{"formula": "hydrolytic Si–O cleavage facilitated by aqueous F⁻ in a Si(OSiH3)2(OH)-OSiH3 cluster representing SiO2", "case": "3 extra explicit H2O, [etchant] = 1 M, associative pathway", "xc": "ωB97M-V/SMD//B3LYP-D4", "remark": "this method missed its lab check", "Eel(reactant complex) − Eel(separated reactants) [kJ mol⁻¹]": -51.8, "electronic energy ΔE of the first TS (formation of the silicon-oxygen bond) with the isolated reactants as zero [kJ mol⁻¹]": -20.0, "electronic energy of the first intermediate (adduct) relative to the separated reactants [kJ mol⁻¹]": -29.4, "ΔE_elec of transition state TS2 (2-fold H transfer) vs. separated reactants [kJ mol⁻¹]": -2.2, "electronic energy of the second reaction intermediate (adduct) measured from the reactants at infinite separation [kJ mol⁻¹]": -21.6, "electronic energy of TS3 (H transfer) relative to the separated reactants [kJ mol⁻¹]": -22.0}
{"formula": "aqueous cleavage of the B-N bond of B(OH)2-NHBH2 (a cluster model of boron nitride) by HF", "case": "3 extra explicit H2O, [etchant] = 1 M, associative pathway", "xc": "ωB97M-V/SMD//B3LYP-D4", "remark": "this method missed its lab check", "Eel(reactant complex) − Eel(separated reactants) [kJ mol⁻¹]": -24.3, "electronic energy ΔE of transition state 1 (hydrogen transfer and B–F bond formation) referenced to the free reactants [kJ mol⁻¹]": 10.1, "electronic energy of the first intermediate (adduct) relative to the separated reactants [kJ mol⁻¹]": -18.3, "electronic energy of the second saddle point (H transfer) relative to the separated-reactant asymptote [kJ mol⁻¹]": 17.4, "electronic energy of the second reaction intermediate (adduct) measured from the reactants at infinite separation [kJ mol⁻¹]": -10.1, "third-step (B–N bond scission) transition-state electronic energy relative to the reactants at infinite separation [kJ mol⁻¹]": -11.0}
{"formula": "aqueous reaction of HF with the hydrogen-terminated Si10 cage that cleaves the SiH2-Si bond at an edge site representing the (100) surface", "case": "direct reaction in 1 M etchant without forming an adduct, 3 extra explicit solvent waters", "xc": "ωB97M-V/SMD//B3LYP-D4", "remark": "this method missed its lab check", "Eel(reactant complex) − Eel(separated reactants) [kJ mol⁻¹]": -20.4, "electronic energy of the transition state relative to the separated reactants (Si-F forms, Si-Si breaks and 3 H transfers) [kJ/mol]": 65.5, "electronic energy of the product complex relative to the isolated reactants [kJ mol⁻¹]": -76.7}
{"formula": "aqueous Ge(SiH3)(OH)2-SiH3 + HF + H3O⁺ reaction (Ge–Si cleavage, SiGe cluster model)", "case": "with 3 extra water molecules treated explicitly, 1 mol L⁻¹ preassembled etchant, via an associative pathway", "xc": "ωB97M-V/SMD//B3LYP-D4", "remark": "this method missed its lab check", "Eel(reactant complex) − Eel(separated reactants) [kJ mol⁻¹]": -52.4, "electronic energy ΔE of transition state 1 (hydrogen transfer and Ge–F bond formation) referenced to the free reactants [kJ mol⁻¹]": -40.6, "electronic energy of the first intermediate (adduct) relative to the separated reactants [kJ mol⁻¹]": -69.8, "relative electronic energy of transition state 2 (Ge-Si scission and H transfer, separated reactants as zero) [kJ mol⁻¹]": 94.7, "E_elec rel. to isolated reactants (2nd intermediate, bond broken, new group on centre) [kJ mol⁻¹]": 90.1, "E_rel of TS3 (2 H transfers, electronic energy, zero at isolated reactants) [kJ mol⁻¹]": 98.9}
{"formula": "aqueous cleavage of the In-O bond of In(OH)2(H2O)-OZn(OH)(H2O)2 (a cluster model of an oxide of In, Ga, Zn or Sn, such as IGZO or ITO) by OH⁻", "case": "3 additional explicit water molecules, 1 M etchant, hydrolysis", "xc": "ωB97M-V/SMD//B3LYP-D4", "remark": "this method missed its lab check; includes the metal's uptake of water; the metal may hold too few waters; forms with a further bridge, which can be much lower, were left out", "Eel(reactant complex) − Eel(separated reactants) [kJ mol⁻¹]": -127.6, "relative electronic energy of the In–O cleavage transition state (separated reactants as zero) [kJ mol⁻¹]": -84.0, "electronic energy of the product complex relative to the isolated reactants [kJ mol⁻¹]": -98.0}
{"formula": "Si–Si bond oxidation by H2O2 in water at a Si(OH)2-Si edge site of the H-capped Si10 cage cluster modeling Si(100)", "case": "stepwise oxidation mechanism, 3 additional explicit waters, etchant concentration 1 mol/L", "xc": "ωB97M-V/SMD//B3LYP-D4", "remark": "this method missed its lab check", "Eel(reactant complex) − Eel(separated reactants) [kJ mol⁻¹]": -44.8, "electronic energy ΔE of transition state 1 (hydrogen transfer and Si–O bond formation) referenced to the free reactants [kJ mol⁻¹]": 7.5, "ΔE_elec of the intermediate (adduct) vs. separated reactants [kJ mol⁻¹]": 3.4, "electronic energy of the second transition state relative to the separated reactants (Si-O forms, Si-Si breaks, O-O breaks and 2 H transfers) [kJ/mol]": 23.3, "electronic energy of the product complex relative to the isolated reactants [kJ mol⁻¹]": -567.1}
{"formula": "Ge–Si bond cleavage in GeH2(OH)-SiH3 (a cluster model of SiGe) by OH⁻ in aqueous solution", "case": "3 extra explicit H2O, [etchant] = 1 M, associative pathway", "xc": "ωB97M-V/SMD//B3LYP-D4", "remark": "this method missed its lab check", "Eel(reactant complex) − Eel(separated reactants) [kJ mol⁻¹]": -43.8, "electronic energy ΔE of transition state 1 (hydrogen transfer and Ge–O bond formation) referenced to the free reactants [kJ mol⁻¹]": -19.5, "electronic energy of the first intermediate (adduct) relative to the separated reactants [kJ mol⁻¹]": -38.8, "electronic energy of TS2 (Ge-Si bond cleavage) relative to the separated reactants [kJ mol⁻¹]": 30.5, "E_elec rel. to isolated reactants (2nd intermediate, bond broken, new group on centre) [kJ mol⁻¹]": 9.2, "electronic energy of TS3 (H transfer) relative to the separated reactants [kJ mol⁻¹]": 37.5}
{"formula": "HF2⁻-induced splitting of the Si–N bond of the water-solvated silicon nitride cluster Si(NHSiH3)F2-NHSiH3", "case": "3 extra explicit H2O, [etchant] = 1 M, associative pathway", "xc": "ωB97M-V/SMD//B3LYP-D4", "remark": "this method missed its lab check", "Eel(reactant complex) − Eel(separated reactants) [kJ mol⁻¹]": -32.9, "electronic energy ΔE of the first TS (formation of the silicon-fluorine bond) with the isolated reactants as zero [kJ mol⁻¹]": -25.1, "electronic energy of the first intermediate (adduct) relative to the separated reactants [kJ mol⁻¹]": -76.5, "ΔE_elec of transition state TS2 (2-fold H transfer) vs. separated reactants [kJ mol⁻¹]": -47.6, "electronic energy of the second reaction intermediate (adduct) measured from the reactants at infinite separation [kJ mol⁻¹]": -69.7, "TS3 electronic energy referenced to the free reactants (Si-F bond-forming step) [kJ mol⁻¹]": -52.4}
{"formula": "aqueous cleavage of the Si-C bond of Si(OH)3-CH2Cl (a cluster model of a low-k film, as made or after a plasma) by HF", "case": "3 extra explicit H2O, [etchant] = 1 M, associative pathway", "xc": "ωB97M-V/SMD//B3LYP-D4", "remark": "this method missed its lab check", "Eel(reactant complex) − Eel(separated reactants) [kJ mol⁻¹]": -35.4, "electronic energy of the first transition state (Si–F bond formation with 2 hydrogen transfers) with respect to the isolated reactants [kJ mol⁻¹]": -1.3, "ΔE_elec of the intermediate (adduct) vs. separated reactants [kJ mol⁻¹]": -28.1, "electronic energy of TS2 (Si–C bond cleavage and 2 H transfers) relative to separated reactants [kJ mol⁻¹]": 87.6, "electronic energy of the product complex relative to the isolated reactants [kJ mol⁻¹]": -153.6}
{"formula": "aqueous cleavage of the Si-O bond of Si(OSi(OH)3)(OH)2-OSi(OH)3 (a cluster model of SiO2) by acid hydrolysis with H3O⁺", "case": "3 extra explicit H2O, [etchant] = 1 M, associative pathway", "xc": "ωB97M-V/SMD//B3LYP-D4", "remark": "this method missed its lab check; probably too high, as the hydronium must stay beside the bond", "Eel(reactant complex) − Eel(separated reactants) [kJ mol⁻¹]": -59.9, "electronic energy ΔE of the first TS (formation of the silicon-oxygen bond) with the isolated reactants as zero [kJ mol⁻¹]": -2.7, "ΔE_elec of the intermediate (adduct) vs. separated reactants [kJ mol⁻¹]": -8.0, "electronic energy of TS2 (Si–O bond cleavage and 2 H transfers) relative to separated reactants [kJ mol⁻¹]": 17.0, "electronic energy of the product complex relative to the isolated reactants [kJ mol⁻¹]": -36.5}
{"formula": "aqueous cleavage of the Si-Si bond of Si(OSiH3)2(SiH3)-SiH3 (a cluster model of silicon under its native oxide) by HF", "case": "3 extra explicit H2O, [etchant] = 1 M, associative pathway", "xc": "ωB97M-V/SMD//B3LYP-D4", "remark": "this method missed its lab check", "Eel(reactant complex) − Eel(separated reactants) [kJ mol⁻¹]": -20.2, "electronic energy of the first transition state (Si–F bond formation with 2 hydrogen transfers) with respect to the isolated reactants [kJ mol⁻¹]": -12.2, "ΔE_elec of the intermediate (adduct) vs. separated reactants [kJ mol⁻¹]": -17.9, "electronic energy of the second transition state relative to the separated reactants (Si-Si breaks and 2 H transfers) [kJ/mol]": 12.1, "electronic energy of the product complex relative to the isolated reactants [kJ mol⁻¹]": -155.1}
{"formula": "aqueous oxidation of the Ge-Ge bond of Ge(GeH3)(OH)2-GeH3 (a cluster model of germanium) by peracetic acid with HF", "case": "3 additional explicit water molecules, 1 M preassociated etchant, stepwise oxidation", "xc": "ωB97M-V/SMD//B3LYP-D4", "remark": "this method missed its lab check", "Eel(reactant complex) − Eel(separated reactants) [kJ mol⁻¹]": -55.3, "ΔE_elec of the intermediate (adduct) vs. separated reactants [kJ mol⁻¹]": -40.5, "electronic energy of the product complex relative to the isolated reactants [kJ mol⁻¹]": -436.7}
{"formula": "aqueous cleavage of the Ge-S bond of Ge(OH)3-SGeH3 (a cluster model of sulfur-passivated germanium) by HCl", "case": "with 3 extra water molecules treated explicitly, 1 mol L⁻¹ preassembled etchant, via an associative pathway", "xc": "ωB97M-V/SMD//B3LYP-D4", "remark": "this method missed its lab check", "Eel(reactant complex) − Eel(separated reactants) [kJ mol⁻¹]": -51.1, "electronic energy ΔE of transition state 1 (hydrogen transfer and Ge–Cl bond formation) referenced to the free reactants [kJ mol⁻¹]": 22.1, "ΔE_elec of the intermediate (adduct) vs. separated reactants [kJ mol⁻¹]": 19.0, "electronic energy of TS2 (Ge-S bond cleavage) relative to the separated reactants [kJ mol⁻¹]": 16.9, "electronic energy of the product complex relative to the isolated reactants [kJ mol⁻¹]": -17.7}
{"formula": "aqueous oxidation of the Si-Si bond of SiH(OSiH3)(SiH3)-SiH3 (a cluster model of silicon's native oxide) by peracetic acid", "case": "stepwise oxidation mechanism, 3 additional explicit waters, etchant concentration 1 mol/L", "xc": "ωB97M-V/SMD//B3LYP-D4", "remark": "this method missed its lab check", "Eel(reactant complex) − Eel(separated reactants) [kJ mol⁻¹]": -36.5, "electronic energy of the first transition state (Si–O bond formation with 2 hydrogen transfers) with respect to the isolated reactants [kJ mol⁻¹]": 7.9, "ΔE_elec of the intermediate (adduct) vs. separated reactants [kJ mol⁻¹]": 3.5, "electronic energy of the second transition state relative to the separated reactants (Si-O forms, Si-Si breaks and O-O breaks) [kJ/mol]": 28.2, "electronic energy of the product complex relative to the isolated reactants [kJ mol⁻¹]": -573.7}
{"formula": "Si–Si bond cleavage by aqueous F⁻ at the (100)-like SiF2-Si edge site of the H-terminated Si10 cage cluster", "case": "3 extra explicit H2O, [etchant] = 1 M, associative pathway", "xc": "ωB97M-V/SMD//B3LYP-D4", "remark": "this method missed its lab check", "Eel(reactant complex) − Eel(separated reactants) [kJ mol⁻¹]": -25.9, "electronic energy of the first intermediate (adduct) relative to the separated reactants [kJ mol⁻¹]": -86.0, "electronic energy of the second transition state relative to the separated reactants (Si-O forms and Si-Si breaks) [kJ/mol]": -40.7, "E_elec rel. to isolated reactants (2nd intermediate, bond broken, new group on centre) [kJ mol⁻¹]": -49.1, "electronic energy of TS3 (H transfer) relative to the separated reactants [kJ mol⁻¹]": -39.4, "electronic energy of the product complex relative to the isolated reactants [kJ mol⁻¹]": -181.3}
{"formula": "neutral aqueous hydrolysis of Sc(OH)F(H2O)–OSc(OH)2(H2O) (a cluster mimicking Sc2O3) at the Sc–O bond", "case": "hydrolysis in pure H₂O, 3 explicit waters in addition to the reactants", "xc": "ωB97M-V/SMD//B3LYP-D4", "remark": "this method missed its lab check; includes the metal's uptake of water; the metal may hold too few waters; forms with a further bridge, which can be much lower, were left out", "Eel(reactant complex) − Eel(separated reactants) [kJ mol⁻¹]": -128.8, "relative electronic energy of the Sc–O cleavage transition state (separated reactants as zero) [kJ mol⁻¹]": -77.2, "electronic energy of the product complex relative to the isolated reactants [kJ mol⁻¹]": -108.2}